First-principles data

optB88-vdW//rev-vdW-DF2 run on the reaction TiCp2* → Ti(Cp)* + (Cp)* on Al-terminated Al3Ti(110) (remark: this method puts whole depositions too far uphill; a bond is so stretched that an adsorbate may be little more than its pieces) finished: ΔE_rxn (species adsorbed separately) = -0.47 eV
r2SCAN+rVV10 run on hydroxyl-covered β-Ga2O3(010) surface bearing 5.8 terminal and 5.8 bridging OH groups nm⁻², reaction O-H* + ZnCl2 → O-ZnCl* + HCl (first ligand exchange), 1.37 nm² cell (remark: this method missed its lab check on barriers; a higher saddle may lie on the way; a lower path may exist; the saddle covers only a later part of the step) finished: activation energy from the start of the reaction path = 1.14 eV, saddle-point energy relative to the separated reactants = -0.72 eV, reverse reaction barrier relative to the adsorbed product state = 0.59 eV
rev-vdW-DF2 run on SiH3OH adsorbed on the Si-terminated Mo5Si3(110) surface (remark: this method missed its lab check on binding energies) finished: harmonic ΔG_ads at 200 °C, 10 Pa = -0.11 eV, harmonic ΔG_ads at 300 °C, 10 Pa = 0.14 eV, harmonic ΔG_ads at 400 °C, 10 Pa = 0.40 eV
a mean-field microkinetic model on RPBE//rev-vdW-DF2 (worse than guessing on published processes) run on thermal ALD of Ru on Ru(10-15) using Ru(acac)2(CO)2 and H2, doses: 10 Pa for 2 s then 100 Pa for 10 s, with 5 s purges, acac: acetylacetonate (remark: this model missed its lab check; every site acts as a step edge in the model; the precursor already loosens a ligand as it lands; the model has no sink for the precursor's carbon, so any that stays limits growth; no growth of Ru; that may be false, as this functional puts deposition too far uphill) finished: net per-cycle Ru growth at 100 °C = 0.00 atoms/nm², net per-cycle Ru growth at 200 °C = 0.00 atoms/nm², net per-cycle Ru growth at 300 °C = 0.00 atoms/nm², net per-cycle Ru growth at 400 °C = 0.00 atoms/nm²
DFT (PBEsol) run on Al-substituted rutile TiO2 (8-f.u. supercell, 2 Al_Ti, 1 oxygen vacancy), lowest arrangement found, (101) film clamped to the lattice of MoO2, space group P1, the ideal rutile cell's axes, single domain at 0 K and fixed strain (remark: the same calculation in r2SCAN+rVV10 missed its lab check; the cell is polar, so this may be a frozen ferroelectric's response; r2SCAN+rVV10 missed a lab check of how strain shifts anatase's soft mode; undoped rutile TiO2 comes out much too soft) finished: out-of-plane polarization change ΔP⊥ under a field of 1 MV/cm applied in the softer sense = 6.71 μC/cm², out-of-plane energy storage density at 1 MV/cm (softer polarity) = 3.29 J/cm³
transition-state theory on HSE06-D3(BJ)//r2SCAN+rVV10 run on amorphous TiO2 with 4.1 OH per nm², reaction O-H* + Ru(EtCp)2 → O-Ru(EtCp)* + EtCpH (Ru(EtCp)2 = bis(ethylcyclopentadienyl)ruthenium) at a full inhibitor layer of acetic acid (bound by AcOH + OH* → C2H3O2* + H2O; 4.1 per nm²), less one molecule per cell,, 1.46 nm² cell, gas at 10 Pa (remark: not checked against measurements; an unconfirmed saddle; one patch of a glass that a learned potential made; with estimated vibrations) finished: Arrhenius parameter Ea for the rate constant from the adsorbed state at 250 °C = 2.35 eV, log10[k(250 °C)/s⁻¹] for the adsorbed precursor state reacting = -9.9, common logarithm of the rate coefficient for the reverse process (per second) at 250 °C = 1.3, log10 of the reactive sticking probability at 250 °C = -17.5
LDA on r2SCAN geometries run on SiC (P63mc), single Shockley stacking fault (3,1) on (0001), 4H polytype, Zhdanov numbers counted towards the Si face, under 2% tensile biaxial strain in the plane (remark: not checked against measurements) finished: fault energy per unit area = 16.6 mJ/m²
r2SCAN-D4/SMD//B3LYP-D4 with no outer waters run on aqueous conversion of [Al(C4H3O6)(H2O)3] (octahedral, singlet, ligand bound by 1 alcohol O and 2 carboxyl O, protonated at alcohol O) to [Al(C4H4O6)(OH)(H2O)2] (octahedral, singlet, ligand bound by 1 alcohol OH and 2 carboxyl O, protonated at alcohol O and coordinated alcohol O), balanced by liquid water; ligand, in any protonation state: L-tartrate (remark: not checked against measurements) finished: ΔG⦵ at 25 °C = 10.0 kJ/mol
RPBE on r2SCAN+rVV10 geometries run on a shorted capacitor of tetragonal (P4mm) BaTiO3 (001) between Au(001) electrodes, 17 cation planes thick, ending in BaO, fcc Au strained to fit the film, abrupt single-domain model (remark: the same calculation in HSE06 missed its lab check) finished: electron Schottky barrier height with polarization pointing away from the interface = 1.23 eV, electron barrier height for polarization directed toward the interface = 0.76 eV, depth of the valence-band maximum below the electrode Fermi level (P away from the interface) = 0.67 eV, p-type Schottky barrier with polarisation pointing towards the interface = 1.14 eV
r2SCAN+rVV10//rev-vdW-DF2 run on solid W(C9H14Si)(CO)3 (C9H14Si has SMILES C[Si](C)(C)c1ccccc1), molecular crystal, space group P-1, 2 formula units per primitive cell, hypothetical packing copied from the Mo analogue (remark: the same calculation in rev-vdW-DF2 missed its lab check on differences between like compounds) finished: magnitude of the static lattice energy (vibrations neglected) = 127.2 kJ/mol, Δ_subH at 298 K (approximated by static Δ_subE − 2RT) = 122.3 kJ/mol
r2SCAN-D4//ωB97X-D3(BJ) run on gaseous TaOI⁻, doublet, anion of: iodooxotantalum finished: ΔE_elec (quartet − doublet) = 0.15 eV
one-shot HSE06 on r2SCAN+rVV10 orbitals and geometries run on m-HfO2 (-111) slab in vacuum (P21/c, 6 cation layers), bare, doped with 1 Zr for Hf per 44 Å² cell, dopants in the second cation layer (remark: not checked against measurements; the k-mesh can miss a band edge) finished: IP (surface near the dopants) = 7.58 eV, IP (far surface) = 7.60 eV, dopant-side electron affinity = 2.22 eV, electron affinity χ on the far side of the film = 2.25 eV, calculated bandgap (counting any surface states) = 5.35 eV